When a neutral vacant Ir site (VIr) in CaIr4Si2 (P4_2/mnm, tetragonal) (28 atoms per supercell) is calculated with OFR2, the density of states within about 0.4 eV of the Fermi level is 0.613 states/eV per atom.

When neutral Rh on the Al site (RhAl) in Ca2Rh3Al (R-3m, rhombohedral) (24-atom supercell, referenced to the pure elements) is calculated with HSE06 (remark: doubtful: it includes the strain energy of another functional's geometry), the defect formation energy is 1.71 eV.

When Al4InP2Sb3 (Imm2, orthorhombic) is calculated with r²SCAN, the mean distance from Al to its 4 nearest neighbours is 2.568 Å.

We ran r²SCAN on K substituting for Ba (KBa) in Ba2MgUO6 (Fm-3m, cubic) (substitution level 1/8) and found that its lattice constant a is 8.375 Å, its mean distance from the doped site to its 12 nearest neighbours is 3.013 Å and its change in volume per atom is -0.561 %.

When a neutral Ac interstitial in Ac4CoCl5 (C2/m) (30-atom cell) is calculated with HSE06 (remark: doubtful), the net spin moment of the cell is 2.461 μB and the largest spin moment on one atom is 1.356 μB.

We ran HSE06 on Ti substituting for Nb in Nb2PdSi2 (P4/mbm) (1 in 12) and found that its density of states within about 0.4 eV of the Fermi level is 0.417 states/eV per atom.

When Pb substituting for Mo (PbMo) in MoPt2 (Cmcm, orthorhombic) (substitution level 1/12) is calculated with HSE06, the density of states within about 0.4 eV of the Fermi level is 0.430 states/eV per atom.

When At2Br (C2, monoclinic) is calculated with rev-vdW-DF2, the mean electron mass is 0.60 m_e.

When Si substituting for Ge in Y3NiAl3Ge2 (P31m) (1 in 6) is calculated with HSE06, the density of states within about 0.4 eV of the Fermi level is 0.374 states/eV per atom.

We ran PBEsol+DMFT on Nb substituting for Al (NbAl) in Heusler TiCo2Al (Nb doping level: 25%) and found that its largest lasting moment of a d shell in the paramagnet is 0.421 μB and its largest instantaneous moment of a d shell is 1.736 μB.

When neutral Te on the Ga site (TeGa) in In2GaAlTe4 (I-42m, tetragonal) (32-atom supercell, referenced to the pure elements) is calculated with PET-OMat-S (machine-learned potential), the defect formation energy is 1.95 eV.

When Ba2TiSnO6 (Fm-3m, cubic) is calculated with PBEsol, the energy of formation is -2.77 eV/atom.

When In substituting for Ga (InGa) in Ir2ZnGa (Fm-3m, cubic) (substitution level 1/8) is calculated with r²SCAN, the lattice constant a is 6.046 Å, the mean distance from the doped site to its 8 nearest neighbours is 2.688 Å and the change in volume per atom is 1.467 %.

When a neutral Te vacancy (site 2 of 4) in Pb2SnSeTe2 (P1) (24-atom cell, from the pure elements) is calculated with SCAN+rVV10 (remark: doubtful: it includes the strain energy of another functional's geometry), the defect formation energy is 1.93 eV.

We ran SOGGA on Pt8Si (I4/mmm) and found that its volume is 14.5 Å³/atom.

When Bi substituting for Pb (BiPb) in SrPb2Te3 (C2/m, monoclinic) (substitution level 1/10) is calculated with optB88-vdW (remark: doubtful: it includes the strain energy of another functional's geometry), the substitution energy is 1.23 eV.

We ran PBEsol on Ru3Pd4 (C2/m, monoclinic) and found that its energy of formation is 0.13 eV/atom.

We ran r²SCAN on Pb6SnPTe6 (P1) (close pair) (remark: doubtful) and found that its interaction energy of the pair (negative for attraction) is -0.207 eV.

When the ZrInSn (0 0 1) surface (Cmcm, orthorhombic) (t_film = 10.4 Å) is calculated with LDA (remark: doubtful), the density of states within about 0.2 eV of the Fermi level is 0.500 states/eV per atom.

When Sn substituting for Si (SnSi) (site 5 of 8) in GeSi8C (Cm, monoclinic) (Sn doping level: 6.25%) is calculated with PBEsol, the calculated gap between filled and empty levels is 0.000 eV.

When a neutral Al vacancy in MgAu8Al2 (P-1) (33-atom cell, from the pure elements) is calculated with r²SCAN (remark: doubtful), the defect formation energy is 1.53 eV.

When the (100) surface of Hf4RhPd (Cmmm) (4.6 Å film) is calculated with r²SCAN, the mean distance to the nearest neighbour is 2.637 Å, the distance between the film's outermost nuclei is 2.269 Å and the shortest distance between two atoms is 2.570 Å.

We ran v2-sregTM on Sb substituting for Ta in TaPd2 (Immm) (1 in 9) and found that its density of states within about 0.4 eV of the Fermi level is 0.595 states/eV per atom.

When neutral Li at an interstitial site (Li_i) in Hf2Zr2S5Se3 (P3m1, trigonal) (36 atoms per supercell) is calculated with r2SCAN+D3(BJ) (remark: doubtful), the net spin moment of the cell is 0.199 μB and the largest spin moment on one atom is 0.026 μB.

When CdHgZn2Te2Se2 (Pm) is calculated with PBEsol (remark: doubtful: the gap is so narrow that the bands may be inverted), the mean electron mass is 0.04 m_e.

When the (001) surface of ScAsSe (Pnma) (4.5 Å film) is calculated with r2SCAN+D3(BJ)-ATM, the calculated smallest direct gap is 0.872 eV.

When a neutral O interstitial (O_i) in SrMnTeO6 (P312, trigonal) (27 atoms per supercell) is calculated with r²SCAN, the net spin moment of the cell is 9 μB and the largest spin moment on one atom is 2.646 μB.

We ran PBEsol on PbGe3Si4C4Sn4 (C2) (remark: doubtful: it relaxed to a cell whose proportions differ from the given one's by over 8%) and found that its energy of mixing from GeSiCSn and PbSiCSn in the I212121 structure is 26.42 meV/atom.

When TiNb2Mo4Al (C2/m, monoclinic) is calculated with PET-OMat-S (machine-learned potential), the volume is 16.3 Å³/atom.

We ran HSE06 on Mn substituting for Nb (MnNb) in niobium diarsenide (C2/m, monoclinic) (substitution level 1/16) (remark: doubtful: it includes the strain energy of another functional's geometry) and found that its substitution energy is 2.53 eV.

When the (010) surface of YPt2In (P21/m) (8.7 Å film) is calculated with WC, the work function is 3.89 eV.

When the ZnGa4Al5 (1 1 0) surface (P2/m, monoclinic) (t_film = 6.1 Å) is calculated with HSEsol, the work function is 4.44 eV.